Relaxed structures from a DFT study of Sc on Ag's site at the 1/2⟨110⟩ edge dislocation in Ag (Fm-3m)

They can include metastable forms and reference structures, such as a clean host or a free molecule. Learned potentials proposed many of the starting structures, and made any amorphous part.

The defect in the dipole's cell (Ag743Sc), relaxed in PBEsol with the first 502 atoms held:
744
Lattice="44.7243 0 0 0.0742 28.0606 2.4825 0 0 9.93" pbc="T T T"
Ag 2.851 1.278 0.74
Ag 5.831 1.37 0.713
Ag 8.823 1.406 0.7
Ag 11.834 1.407 0.698
Ag 14.84 1.382 0.706
Ag 21.371 8.113 0.733
Ag 38.652 0.923 0.821
Ag 41.619 1.02 0.801
Ag 44.594 1.149 0.772
Ag 2.205 8.219 0.763
Ag 18.615 8.267 0.823
Ag 4.942 8.344 0.886
Ag 15.89 8.344 0.969
Ag 7.666 8.354 1.034
Ag 10.408 8.318 1.119
Ag 13.159 8.323 1.093
Ag 7.291 3.689 1.427
Ag 10.323 3.689 1.405
Ag 13.361 3.683 1.412
Ag 16.388 3.652 1.448
Ag 1.283 3.509 1.516
Ag 19.396 3.549 1.497
Ag 4.277 3.631 1.471
Ag 28.517 10.221 1.529
Ag 31.339 10.193 1.513
Ag 34.165 10.188 1.512
Ag 36.99 10.206 1.524
Ag 39.812 10.262 1.542
Ag 34.188 3.17 1.587
Ag 37.128 3.201 1.586
Ag 40.073 3.27 1.574
Ag 43.03 3.377 1.551
Ag 25.702 10.288 1.553
Ag 22.903 10.407 1.585
Ag 42.62 10.367 1.566
Ag 0.684 10.513 1.605
Ag 20.121 10.562 1.635
Ag 39.712 17.345 1.584
Ag 3.462 10.659 1.667
Ag 6.243 10.733 1.748
Ag 17.342 10.686 1.708
Ag 42.49 17.479 1.653
Ag 0.55 17.631 1.697
Ag 3.353 17.748 1.724
Ag 6.171 17.817 1.743
Ag 14.646 17.824 1.748
Ag 9.02 10.729 1.817
Ag 11.79 10.718 1.832
Ag 14.562 10.723 1.789
Ag 8.997 17.844 1.758
Ag 11.822 17.844 1.761
Ag 8.808 5.973 2.09
Ag 11.844 5.965 2.076
Ag 14.892 5.957 2.115
Ag 17.975 5.896 2.209
Ag 5.738 5.956 2.161
Ag 41.464 5.625 2.344
Ag 23.972 5.651 2.331
Ag 44.409 5.737 2.311
Ag 21.005 5.773 2.288
Ag 2.676 5.865 2.253
Ag 38.246 19.675 2.345
Ag 29.819 5.511 2.363
Ag 32.726 5.492 2.366
Ag 35.631 5.503 2.367
Ag 38.542 5.545 2.361
Ag 26.904 5.562 2.354
Ag 35.565 12.558 2.35
Ag 38.371 12.588 2.378
Ag 41.173 12.672 2.41
Ag 43.964 12.809 2.443
Ag 7.437 27.154 2.445
Ag 10.408 27.176 2.444
Ag 13.383 27.163 2.445
Ag 2.026 12.96 2.481
Ag 18.78 12.996 2.5
Ag 4.818 13.067 2.527
Ag 40.976 19.775 2.482
Ag 40.269 26.726 2.541
Ag 43.249 26.849 2.509
Ag 1.503 26.981 2.479
Ag 4.472 27.089 2.455
Ag 16.354 27.112 2.452
Ag 7.614 13.105 2.576
Ag 10.404 13.104 2.605
Ag 13.193 13.098 2.594
Ag 15.985 13.076 2.55
Ag 43.745 19.926 2.555
Ag 1.839 20.052 2.575
Ag 4.688 20.14 2.578
Ag 7.549 20.188 2.581
Ag 10.413 20.203 2.584
Ag 13.275 20.193 2.583
Ag 37.287 26.649 2.564
Ag 1.36 1.215 3.238
Ag 4.34 1.331 3.207
Ag 7.325 1.394 3.187
Ag 10.328 1.41 3.181
Ag 13.339 1.399 3.183
Ag 16.335 1.353 3.197
Ag 31.307 7.837 3.17
Ag 34.17 7.833 3.171
Ag 25.595 7.933 3.179
Ag 28.447 7.867 3.174
Ag 37.033 7.854 3.174
Ag 39.893 7.911 3.177
Ag 22.768 8.042 3.195
Ag 42.737 8.008 3.181
Ag 0.821 8.142 3.21
Ag 36.953 14.933 3.188
Ag 39.749 14.986 3.238
Ag 37.169 0.891 3.308
Ag 40.134 0.966 3.295
Ag 43.105 1.082 3.269
Ag 19.987 8.192 3.252
Ag 3.578 8.291 3.299
Ag 42.539 15.107 3.282
Ag 0.601 15.26 3.319
Ag 17.251 8.322 3.375
Ag 6.304 8.363 3.445
Ag 3.395 15.386 3.351
Ag 6.198 15.457 3.383
Ag 9.004 15.478 3.409
Ag 11.808 15.476 3.415
Ag 14.612 15.46 3.395
Ag 0.195 22.325 3.434
Ag 3.134 22.431 3.405
Ag 6.052 22.502 3.391
Ag 8.961 22.537 3.387
Ag 11.866 22.54 3.388
Ag 14.774 22.515 3.392
Ag 14.527 8.338 3.522
Ag 41.941 22.197 3.485
Ag 9.034 8.334 3.572
Ag 11.785 8.315 3.603
Ag 38.895 22.092 3.571
Ag 5.781 3.67 3.93
Ag 8.806 3.692 3.894
Ag 11.843 3.686 3.887
Ag 14.876 3.675 3.91
Ag 41.549 3.32 4.047
Ag 44.516 3.442 4.017
Ag 2.778 3.575 3.977
Ag 17.894 3.609 3.955
Ag 27.108 10.249 4.022
Ag 29.928 10.204 4.002
Ag 32.752 10.188 3.993
Ag 35.578 10.193 3.999
Ag 38.402 10.228 4.015
Ag 24.3 10.341 4.05
Ag 41.218 10.309 4.035
Ag 38.321 17.31 4.025
Ag 35.658 3.181 4.069
Ag 38.599 3.23 4.064
Ag 44.016 10.436 4.065
Ag 21.511 10.482 4.09
Ag 2.073 10.59 4.115
Ag 41.101 17.405 4.104
Ag 18.733 10.634 4.151
Ag 4.852 10.708 4.189
Ag 15.952 10.715 4.233
Ag 43.88 17.557 4.16
Ag 1.949 17.695 4.195
Ag 4.76 17.789 4.216
Ag 7.584 17.835 4.234
Ag 10.41 17.846 4.244
Ag 13.234 17.837 4.239
Ag 43.327 24.556 4.23
Ag 1.575 24.684 4.197
Ag 4.529 24.784 4.176
Ag 7.472 24.844 4.168
Ag 10.412 24.866 4.168
Ag 13.353 24.854 4.169
Ag 7.633 10.738 4.27
Ag 10.406 10.721 4.314
Ag 13.175 10.72 4.3
Ag 40.337 24.427 4.273
Ag 16.433 5.937 4.64
Ag 7.278 5.972 4.6
Ag 10.327 5.968 4.559
Ag 13.363 5.963 4.571
Ag 19.499 5.839 4.736
Ag 4.199 5.92 4.693
Ag 28.363 5.532 4.842
Ag 31.273 5.498 4.847
Ag 34.178 5.494 4.849
Ag 37.086 5.52 4.848
Ag 25.441 5.602 4.827
Ag 40.001 5.581 4.837
Ag 22.495 5.708 4.795
Ag 42.932 5.678 4.812
Ag 1.173 5.801 4.769
Ag 34.163 12.555 4.823
Ag 36.968 12.568 4.845
Ag 39.773 12.623 4.877
Ag 42.57 12.736 4.909
Ag 0.633 12.886 4.944
Ag 39.609 19.711 4.902
Ag 2.988 27.04 4.948
Ag 5.954 27.127 4.931
Ag 14.869 27.143 4.93
Ag 8.922 27.17 4.926
Ag 11.896 27.174 4.927
Ag 3.421 13.022 4.986
Ag 17.383 13.045 5.007
Ag 6.216 13.094 5.035
Ag 42.354 19.851 5.01
Ag 38.779 26.68 5.037
Ag 41.759 26.784 5.008
Ag 44.739 26.916 4.976
Ag 9.01 13.107 5.078
Ag 11.798 13.101 5.087
Ag 14.588 13.092 5.058
Ag 0.425 19.994 5.052
Ag 3.261 20.101 5.06
Ag 6.118 20.168 5.062
Ag 8.981 20.199 5.065
Ag 11.844 20.201 5.067
Ag 14.705 20.178 5.064
Ag 44.594 1.149 5.736
Ag 2.851 1.278 5.705
Ag 5.831 1.37 5.678
Ag 8.823 1.406 5.665
Ag 11.834 1.407 5.663
Ag 14.84 1.382 5.671
Ag 29.877 7.848 5.654
Ag 32.739 7.832 5.652
Ag 35.602 7.84 5.655
Ag 27.019 7.895 5.659
Ag 38.464 7.878 5.658
Ag 24.177 7.982 5.667
Ag 41.318 7.954 5.66
Ag 21.371 8.113 5.698
Ag 44.147 8.07 5.673
Ag 2.206 8.219 5.728
Ag 38.352 14.95 5.695
Ag 41.145 15.039 5.744
Ag 38.651 0.923 5.786
Ag 41.619 1.02 5.766
Ag 18.615 8.267 5.788
Ag 43.932 15.184 5.784
Ag 1.997 15.329 5.818
Ag 4.796 15.429 5.849
Ag 4.942 8.344 5.851
Ag 15.89 8.344 5.934
Ag 16.013 15.44 5.86
Ag 7.601 15.472 5.88
Ag 10.407 15.479 5.898
Ag 13.21 15.471 5.89
Ag 43.437 22.262 5.939
Ag 1.668 22.382 5.9
Ag 4.594 22.471 5.879
Ag 7.507 22.523 5.871
Ag 10.414 22.542 5.87
Ag 13.32 22.531 5.872
Ag 7.666 8.354 5.999
Ag 40.428 22.137 6.005
Ag 10.408 8.318 6.084
Ag 13.159 8.323 6.058
Ag 4.277 3.631 6.436
Ag 7.291 3.689 6.392
Ag 10.324 3.689 6.37
Ag 13.361 3.683 6.378
Ag 16.388 3.652 6.413
Ag 40.073 3.27 6.54
Ag 43.03 3.377 6.516
Ag 1.283 3.509 6.481
Ag 19.396 3.549 6.462
Ag 28.517 10.221 6.494
Ag 31.34 10.193 6.478
Ag 34.165 10.188 6.477
Ag 36.99 10.206 6.489
Ag 25.702 10.289 6.518
Ag 39.812 10.262 6.507
Ag 42.62 10.367 6.531
Ag 39.712 17.345 6.549
Ag 34.188 3.17 6.552
Ag 37.128 3.201 6.55
Ag 22.903 10.407 6.55
Ag 0.684 10.512 6.57
Ag 20.121 10.562 6.6
Ag 3.462 10.659 6.632
Ag 42.49 17.479 6.618
Ag 8.942 24.859 6.65
Ag 6.243 10.733 6.713
Ag 17.343 10.687 6.673
Ag 0.55 17.631 6.662
Ag 3.353 17.748 6.689
Ag 6.171 17.817 6.708
Ag 8.997 17.844 6.723
Ag 11.822 17.844 6.725
Ag 14.646 17.824 6.713
Ag 41.834 24.489 6.733
Ag 0.092 24.622 6.695
Ag 3.054 24.738 6.667
Ag 6.001 24.819 6.653
Ag 14.825 24.834 6.654
Ag 11.883 24.864 6.651
Ag 9.02 10.73 6.781
Ag 11.79 10.718 6.797
Ag 14.563 10.723 6.754
Ag 38.835 24.379 6.779
Ag 11.843 5.965 7.041
Ag 5.738 5.956 7.126
Ag 8.807 5.973 7.055
Ag 14.893 5.957 7.08
Ag 2.676 5.865 7.218
Ag 17.974 5.896 7.174
Ag 29.819 5.511 7.328
Ag 32.726 5.492 7.331
Ag 35.631 5.503 7.332
Ag 38.542 5.546 7.326
Ag 26.904 5.562 7.319
Ag 41.464 5.625 7.309
Ag 23.972 5.651 7.296
Ag 44.409 5.737 7.276
Ag 21.005 5.773 7.252
Ag 35.565 12.558 7.314
Ag 38.371 12.589 7.343
Ag 38.246 19.675 7.31
Ag 41.173 12.673 7.375
Ag 43.964 12.809 7.408
Ag 2.026 12.96 7.446
Ag 40.976 19.775 7.447
Ag 1.503 26.981 7.444
Ag 4.472 27.089 7.42
Ag 16.354 27.112 7.416
Ag 7.437 27.154 7.41
Ag 10.408 27.176 7.409
Ag 13.383 27.163 7.411
Ag 18.78 12.996 7.465
Ag 4.818 13.067 7.492
Ag 7.614 13.105 7.541
Ag 15.985 13.076 7.515
Ag 43.745 19.926 7.52
Ag 1.839 20.052 7.54
Ag 4.688 20.14 7.543
Ag 7.549 20.188 7.546
Ag 10.413 20.203 7.549
Ag 13.275 20.193 7.548
Ag 37.287 26.649 7.529
Ag 40.269 26.726 7.506
Ag 43.249 26.849 7.474
Ag 10.404 13.104 7.57
Ag 13.192 13.098 7.559
Ag 10.327 1.41 8.146
Ag 13.339 1.398 8.148
Ag 31.307 7.837 8.135
Ag 34.17 7.833 8.136
Ag 25.595 7.933 8.144
Ag 28.447 7.867 8.139
Ag 37.033 7.854 8.139
Ag 39.893 7.911 8.141
Ag 42.737 8.008 8.146
Ag 43.105 1.082 8.234
Ag 1.36 1.215 8.203
Ag 4.34 1.331 8.172
Ag 7.325 1.394 8.152
Ag 16.335 1.353 8.162
Ag 22.768 8.043 8.16
Ag 0.821 8.142 8.175
Ag 19.987 8.192 8.217
Ag 36.954 14.932 8.153
Ag 39.749 14.986 8.203
Ag 42.539 15.107 8.247
Ag 37.169 0.891 8.273
Ag 40.134 0.966 8.26
Ag 3.578 8.291 8.264
Ag 17.251 8.322 8.34
Ag 0.601 15.26 8.284
Ag 3.395 15.386 8.316
Ag 6.198 15.457 8.348
Ag 6.304 8.363 8.41
Ag 9.004 15.478 8.374
Ag 11.808 15.476 8.38
Ag 14.612 15.46 8.36
Ag 41.941 22.198 8.45
Ag 0.196 22.325 8.399
Ag 3.134 22.43 8.37
Ag 6.052 22.502 8.356
Ag 8.961 22.537 8.352
Ag 11.866 22.54 8.353
Ag 14.774 22.515 8.357
Ag 9.034 8.333 8.537
Ag 14.527 8.338 8.487
Ag 38.895 22.092 8.536
Ag 11.785 8.315 8.568
Ag 2.778 3.575 8.942
Ag 17.894 3.609 8.92
Ag 5.782 3.67 8.895
Ag 8.805 3.692 8.86
Ag 11.843 3.686 8.852
Ag 14.877 3.675 8.874
Ag 35.658 3.181 9.034
Ag 38.599 3.23 9.029
Ag 41.55 3.319 9.012
Ag 44.516 3.442 8.982
Ag 27.108 10.249 8.987
Ag 29.928 10.204 8.967
Ag 32.752 10.188 8.958
Ag 35.578 10.193 8.964
Ag 38.402 10.228 8.98
Ag 24.3 10.341 9.015
Ag 41.218 10.309 9
Ag 44.016 10.436 9.03
Ag 38.321 17.309 8.989
Ag 21.51 10.483 9.055
Ag 2.073 10.59 9.08
Ag 18.732 10.634 9.116
Ag 41.101 17.405 9.068
Ag 43.88 17.557 9.124
Ag 4.529 24.783 9.141
Ag 7.472 24.844 9.133
Ag 10.413 24.866 9.133
Ag 13.353 24.854 9.134
Ag 4.852 10.708 9.154
Ag 7.633 10.737 9.235
Ag 15.952 10.715 9.198
Ag 1.949 17.695 9.159
Ag 4.761 17.789 9.18
Ag 7.584 17.835 9.198
Ag 10.41 17.847 9.208
Ag 13.234 17.837 9.203
Ag 40.337 24.427 9.238
Ag 43.327 24.556 9.195
Ag 1.575 24.684 9.162
Ag 10.405 10.721 9.279
Ag 13.175 10.721 9.265
Ag 10.328 5.968 9.524
Ag 13.363 5.963 9.535
Ag 16.434 5.937 9.606
Ag 7.278 5.973 9.566
Ag 1.173 5.801 9.734
Ag 19.5 5.839 9.701
Ag 4.199 5.92 9.658
Ag 28.363 5.532 9.807
Ag 31.273 5.498 9.812
Ag 34.178 5.494 9.814
Ag 37.086 5.52 9.813
Ag 25.441 5.602 9.792
Ag 40.001 5.581 9.802
Ag 22.495 5.708 9.76
Ag 42.932 5.678 9.777
Ag 34.163 12.555 9.788
Ag 36.968 12.568 9.81
Ag 39.773 12.623 9.842
Ag 42.57 12.736 9.874
Ag 0.633 12.886 9.909
Ag 39.609 19.711 9.866
Ag 44.739 26.916 9.94
Ag 2.988 27.04 9.912
Ag 5.954 27.127 9.895
Ag 14.869 27.143 9.894
Ag 8.921 27.17 9.89
Ag 11.896 27.174 9.892
Ag 3.421 13.022 9.951
Ag 17.383 13.045 9.972
Ag 6.216 13.094 10
Ag 9.01 13.106 10.043
Ag 14.588 13.092 10.023
Ag 42.354 19.851 9.974
Ag 0.425 19.994 10.016
Ag 3.261 20.101 10.024
Ag 6.118 20.168 10.026
Ag 8.981 20.199 10.029
Ag 11.844 20.201 10.031
Ag 14.705 20.178 10.028
Ag 38.779 26.68 10.001
Ag 41.759 26.784 9.972
Ag 11.798 13.101 10.052
Ag 29.877 7.848 10.619
Ag 32.739 7.832 10.617
Ag 35.602 7.84 10.62
Ag 27.019 7.895 10.624
Ag 38.464 7.878 10.623
Ag 24.177 7.982 10.632
Ag 41.318 7.954 10.625
Ag 44.147 8.07 10.638
Ag 38.352 14.95 10.66
Ag 41.145 15.039 10.708
Ag 43.932 15.184 10.748
Ag 1.997 15.329 10.782
Ag 4.796 15.429 10.813
Ag 16.014 15.439 10.824
Ag 7.601 15.472 10.844
Ag 4.595 22.471 10.843
Ag 7.507 22.523 10.835
Ag 10.414 22.542 10.834
Ag 13.32 22.531 10.836
Ag 10.406 15.479 10.862
Ag 13.21 15.471 10.854
Ag 43.437 22.262 10.903
Ag 1.668 22.382 10.864
Ag 40.428 22.137 10.969
Ag 3.054 24.739 11.631
Ag 6.002 24.819 11.617
Ag 14.825 24.834 11.618
Ag 8.943 24.859 11.614
Ag 11.883 24.864 11.615
Ag 38.835 24.379 11.743
Ag 41.834 24.489 11.697
Ag 0.092 24.622 11.659
Ag 17.828 1.31 0.727
Ag 26.769 0.947 0.813
Ag 29.739 0.881 0.824
Ag 32.713 0.858 0.825
Ag 35.687 0.872 0.828
Ag 23.796 1.052 0.791
Ag 20.813 1.187 0.759
Ag 22.385 3.413 1.538
Ag 28.304 3.215 1.581
Ag 31.247 3.175 1.584
Ag 25.353 3.295 1.566
Ag 25.828 17.359 1.585
Ag 23.053 17.516 1.653
Ag 20.268 17.664 1.696
Ag 17.464 17.769 1.726
Ag 32.772 19.718 2.149
Ag 30.023 19.708 2.196
Ag 35.521 19.689 2.205
Ag 32.762 12.555 2.338
Ag 27.308 19.657 2.318
Ag 27.155 12.609 2.386
Ag 29.958 12.568 2.353
Ag 24.356 12.705 2.421
Ag 21.567 12.852 2.458
Ag 24.582 19.819 2.488
Ag 25.292 26.755 2.532
Ag 22.308 26.884 2.5
Ag 19.325 27.016 2.469
Ag 21.803 19.96 2.552
Ag 18.981 20.079 2.573
Ag 16.134 20.155 2.579
Ag 31.275 26.628 2.568
Ag 34.292 26.626 2.572
Ag 28.278 26.667 2.558
Ag 19.32 1.253 3.226
Ag 28.583 14.946 3.192
Ag 31.374 14.934 3.151
Ag 34.161 14.929 3.152
Ag 25.787 15.007 3.244
Ag 28.253 0.907 3.304
Ag 31.233 0.876 3.311
Ag 34.202 0.861 3.311
Ag 25.284 0.993 3.287
Ag 22.299 1.127 3.261
Ag 22.997 15.143 3.285
Ag 20.21 15.297 3.324
Ag 17.414 15.406 3.359
Ag 20.615 22.358 3.43
Ag 17.687 22.455 3.403
Ag 23.6 22.238 3.482
Sc 26.667 22.085 3.577
Ag 29.753 22.082 3.652
Ag 32.798 22.068 3.677
Ag 35.825 22.059 3.651
Ag 29.999 17.315 3.949
Ag 32.769 17.316 3.918
Ag 35.542 17.3 3.948
Ag 23.873 3.35 4.036
Ag 20.89 3.484 4.003
Ag 27.223 17.322 4.027
Ag 29.775 3.191 4.065
Ag 32.721 3.172 4.07
Ag 26.83 3.252 4.056
Ag 24.438 17.426 4.104
Ag 21.662 17.594 4.159
Ag 18.867 17.723 4.195
Ag 16.056 17.801 4.219
Ag 22.218 24.596 4.225
Ag 19.25 24.717 4.191
Ag 16.297 24.805 4.175
Ag 34.305 24.345 4.346
Ag 28.251 24.382 4.322
Ag 31.274 24.356 4.347
Ag 37.33 24.352 4.318
Ag 25.213 24.466 4.271
Ag 31.391 19.715 4.643
Ag 34.148 19.709 4.644
Ag 28.643 19.71 4.736
Ag 31.36 12.561 4.824
Ag 36.884 19.672 4.752
Ag 25.754 12.648 4.887
Ag 28.556 12.583 4.851
Ag 22.96 12.775 4.921
Ag 25.922 19.695 4.921
Ag 17.84 27.069 4.942
Ag 20.174 12.929 4.96
Ag 23.187 19.887 5.009
Ag 20.395 20.026 5.047
Ag 26.784 26.706 5.028
Ag 23.787 26.832 5.004
Ag 20.813 26.956 4.967
Ag 17.559 20.122 5.059
Ag 32.788 26.63 5.055
Ag 35.792 26.632 5.052
Ag 29.791 26.66 5.056
Ag 32.767 14.932 5.629
Ag 35.557 14.926 5.649
Ag 20.813 1.187 5.726
Ag 17.828 1.31 5.693
Ag 29.979 14.939 5.65
Ag 27.185 14.969 5.701
Ag 24.39 15.066 5.749
Ag 26.768 0.948 5.775
Ag 29.738 0.882 5.789
Ag 32.715 0.86 5.793
Ag 35.687 0.872 5.793
Ag 23.795 1.054 5.756
Ag 21.604 15.222 5.788
Ag 18.814 15.36 5.824
Ag 22.097 22.299 5.928
Ag 19.153 22.412 5.899
Ag 16.231 22.489 5.878
Ag 25.103 22.157 6.014
Ag 28.237 22.092 6.132
Ag 31.284 22.071 6.15
Ag 37.356 22.066 6.099
Ag 34.302 22.063 6.156
Ag 31.385 17.317 6.408
Ag 34.156 17.308 6.407
Ag 28.304 3.214 6.546
Ag 31.247 3.176 6.55
Ag 25.354 3.294 6.532
Ag 22.385 3.414 6.504
Ag 28.611 17.314 6.466
Ag 36.931 17.295 6.466
Ag 25.829 17.35 6.564
Ag 23.054 17.514 6.616
Ag 20.269 17.665 6.661
Ag 17.464 17.768 6.69
Ag 23.712 24.522 6.726
Ag 20.731 24.66 6.691
Ag 17.771 24.766 6.664
Ag 32.789 24.35 6.834
Ag 35.819 24.343 6.818
Ag 26.72 24.391 6.756
Ag 29.764 24.363 6.823
Ag 32.773 19.718 7.11
Ag 30.023 19.704 7.16
Ag 35.52 19.689 7.17
Ag 29.958 12.568 7.317
Ag 32.761 12.556 7.302
Ag 27.295 19.698 7.303
Ag 27.155 12.609 7.35
Ag 24.356 12.704 7.386
Ag 21.567 12.852 7.423
Ag 19.325 27.017 7.437
Ag 24.564 19.801 7.453
Ag 21.797 19.961 7.518
Ag 18.98 20.08 7.538
Ag 16.133 20.155 7.544
Ag 31.284 26.636 7.539
Ag 34.292 26.627 7.539
Ag 28.275 26.662 7.521
Ag 25.292 26.752 7.495
Ag 22.305 26.886 7.466
Ag 31.374 14.934 8.117
Ag 34.162 14.928 8.116
Ag 22.306 1.118 8.224
Ag 19.32 1.253 8.19
Ag 28.582 14.946 8.157
Ag 25.787 15.002 8.214
Ag 28.252 0.905 8.268
Ag 31.224 0.865 8.272
Ag 34.201 0.861 8.275
Ag 25.284 0.992 8.252
Ag 22.998 15.144 8.252
Ag 20.211 15.298 8.289
Ag 17.415 15.406 8.324
Ag 23.583 22.229 8.446
Ag 20.626 22.36 8.396
Ag 17.69 22.455 8.369
Ag 26.655 22.115 8.528
Ag 29.775 22.071 8.624
Ag 32.787 22.069 8.643
Ag 35.823 22.059 8.616
Ag 30.002 17.31 8.911
Ag 32.773 17.314 8.882
Ag 35.543 17.299 8.913
Ag 29.775 3.189 9.03
Ag 32.718 3.168 9.033
Ag 23.873 3.349 9.001
Ag 26.83 3.25 9.022
Ag 20.893 3.481 8.967
Ag 27.222 17.33 8.993
Ag 24.441 17.435 9.072
Ag 21.663 17.594 9.125
Ag 16.297 24.805 9.14
Ag 18.868 17.723 9.159
Ag 16.056 17.801 9.185
Ag 25.22 24.457 9.222
Ag 22.225 24.592 9.19
Ag 19.25 24.718 9.158
Ag 34.305 24.344 9.313
Ag 28.231 24.364 9.27
Ag 31.269 24.353 9.315
Ag 37.33 24.351 9.283
Ag 31.4 19.715 9.605
Ag 34.15 19.708 9.61
Ag 28.664 19.683 9.701
Ag 36.886 19.672 9.717
Ag 28.556 12.581 9.816
Ag 31.362 12.557 9.788
Ag 25.754 12.646 9.853
Ag 22.961 12.774 9.887
Ag 20.174 12.929 9.924
Ag 25.937 19.735 9.863
Ag 20.816 26.952 9.933
Ag 17.838 27.07 9.907
Ag 23.191 19.885 9.976
Ag 20.395 20.026 10.014
Ag 17.56 20.122 10.024
Ag 29.772 26.641 10.013
Ag 32.786 26.626 10.022
Ag 35.793 26.632 10.018
Ag 26.784 26.709 9.984
Ag 23.801 26.816 9.963
Ag 29.984 14.928 10.612
Ag 32.769 14.932 10.594
Ag 35.558 14.927 10.613
Ag 27.184 14.966 10.664
Ag 24.389 15.069 10.713
Ag 21.603 15.221 10.753
Ag 18.814 15.36 10.788
Ag 16.231 22.489 10.843
Ag 25.118 22.17 10.944
Ag 22.103 22.297 10.906
Ag 19.155 22.412 10.86
Ag 28.2 22.072 11.04
Ag 31.279 22.069 11.127
Ag 34.303 22.063 11.116
Ag 37.357 22.066 11.064
Ag 28.623 17.288 11.424
Ag 31.388 17.317 11.373
Ag 34.157 17.308 11.374
Ag 36.931 17.296 11.43
Ag 17.772 24.766 11.629
Ag 26.728 24.405 11.739
Ag 23.724 24.52 11.692
Ag 20.737 24.657 11.653
Ag 29.739 24.345 11.779
Ag 32.785 24.348 11.798
Ag 35.819 24.342 11.783
